* rhombohedral InAl(BO₃)₂ in R-3, rhombohedral, 300 K: r²SCAN median free path ℓ of the phonons that carry heat 73 nm, median speed of heat-carrying phonons 4.2 km/s, median relaxation time τ of the heat carriers 15 ps
* α-WB in I4₁/amd, tetragonal, 300 K: r²SCAN median free path ℓ of the phonons that carry heat 99 nm, median speed of heat-carrying phonons 3.1 km/s, median relaxation time τ of the heat carriers 30 ps
* tetragonal NdMnSbO in P4/nmm, tetragonal, 600 K: r²SCAN median free path ℓ of the phonons that carry heat 11 nm, median speed of heat-carrying phonons 2.0 km/s, median relaxation time τ of the heat carriers 5.9 ps
* monoclinic Ti₃O₅ in C2/m, monoclinic, 600 K: r2SCAN+U median free path ℓ of the phonons that carry heat 10 nm, median speed of heat-carrying phonons 3.8 km/s, median relaxation time τ of the heat carriers 2.3 ps
* tetragonal CaHf(AsO₄)₂ in I-4m2, tetragonal, 600 K: r²SCAN median free path ℓ of the phonons that carry heat 16 nm, median speed of heat-carrying phonons 3.2 km/s, median relaxation time τ of the heat carriers 4.4 ps
* triclinic BaP₈ in P-1, triclinic, 600 K: r²SCAN median free path ℓ of the phonons that carry heat 33 nm, median speed of heat-carrying phonons 2.6 km/s, median relaxation time τ of the heat carriers 11 ps
* ThSe2 in Pnma, at 600 K: r2SCAN+rVV10 median free path ℓ of the phonons that carry heat 6.9 nm, median speed of heat-carrying phonons 1.8 km/s, median relaxation time τ of the heat carriers 3.9 ps
* PdPtS2 in Pmna, at 600 K: r²SCAN median free path ℓ of the phonons that carry heat 65 nm, median speed of heat-carrying phonons 2.4 km/s, median relaxation time τ of the heat carriers 24 ps
* orthorhombic ZnInMoO₄ in Imma, orthorhombic, 600 K: r2SCAN+U median free path ℓ of the phonons that carry heat 76 nm, median speed of heat-carrying phonons 2.9 km/s, median relaxation time τ of the heat carriers 22 ps
* monoclinic Sn₃O₄ in P2₁/c, monoclinic, 600 K: r2SCAN+rVV10 median free path ℓ of the phonons that carry heat 38 nm, median speed of heat-carrying phonons 2.2 km/s, median relaxation time τ of the heat carriers 14 ps
* Ba3Cr2S6 in R-3c, at 300 K: r²SCAN median free path ℓ of the phonons that carry heat 24 nm, median speed of heat-carrying phonons 2.4 km/s, median relaxation time τ of the heat carriers 9.5 ps
* CaAl2O(BO3)2 in R-3c, at 600 K: r²SCAN median free path ℓ of the phonons that carry heat 2.2 nm, median speed of heat-carrying phonons 3.2 km/s, median relaxation time τ of the heat carriers 0.75 ps